Q: What does HISS give for ZrCd(0 0 1) [P4/nmm] (8.9 Å thick film)?
A: The calculated band gap Eg is 0.0 eV.

Task: estimate the r²SCAN+rVV10 result for Ca₂Hf₃O₈(1 0 0) [C2/m] (15.7 Å thick film).
Answer: calculated band gap Eg 4.0 eV

Task: estimate the r2SCAN result for CsLiTlBi(112̄0) [R3m] (9.8 Å thick film).
Answer: calculated band gap Eg 0.6 eV

Q: What does WC give for Ag₂HgSiSe₄ [Pmn2₁]?
A: The calculated band gap Eg is 0.0 eV.

Task: estimate the HSE06 result for Pb₂SeO₄F₂(1 1 0) [C2/c] (8.7 Å thick film).
Answer: calculated band gap Eg 5.1 eV

Task: estimate the PBEsol result for LaIrIn₂ [Cmcm].
Answer: calculated band gap Eg 0.0 eV

Task: estimate the rVV10 result for a two-dimensional (2D) nanosheet of MgAu₂F₈ [C2/m] (1-layer slab).
Answer: calculated band gap Eg 1.8 eV

Q: What does HSE06 give for a film, in (100) orientation, of Au₂Cu₈Si (≈13-Å-thick layer with the outermost Au substituted by Li, indices in the ordered crystal's lattice basis)?
A: The calculated band gap Eg is 0.0 eV.

Task: estimate the LAK result for K₂MgH₄(0 0 1) [I4/mmm] (6.7 Å thick film).
Answer: calculated band gap Eg 3.4 eV

Q: What does r2SCAN give for the (100) surface of MgCd4S5 [I-4m2] (8.2 Å film)?
A: The calculated band gap Eg is 2.3 eV.

Q: What does LDA give for TiNb₂Ge [Cmcm]?
A: The calculated band gap Eg is 0.0 eV.

Q: What does HSE06 give for the (100) surface of SrMnSb2 [P4/nmm] (8.7 Å film) (remark: not the ground state)?
A: The calculated band gap Eg is 0.0 eV.

Task: estimate the r2SCAN result for LaNi₂SnP(1 0 0) [P4/nmm] (4.3 Å thick film).
Answer: calculated band gap Eg 0.0 eV

Q: What does HSE06 give for KTl(112̄0) [P6₃/mmc] (10.7 Å thick film)?
A: The calculated band gap Eg is 0.0 eV.

Q: What does HSE06 give for Cu₂HgSiSe₂Te₂(1 1 0) [Fmm2] (5.9 Å thick film)?
A: The calculated band gap Eg is 0.7 eV.

Task: estimate the HSE12 result for WMo₂STeSe₄ [Cm].
Answer: calculated band gap Eg 1.5 eV